DFT results

According to r²SCAN, ZnSnO3 (zinc metastannate) (No. 38) has an electron effective mass of 0.26 m_0.